- PtPd3 [I4/mmm]: SCAN density of states within about 0.2 eV of the Fermi energy 1.882 states/eV per atom, mean Fermi velocity ⟨vF⟩ 2.750 10⁵ m/s, energy difference ΔE with respect to the Pm-3m phase 10.28 meV/atom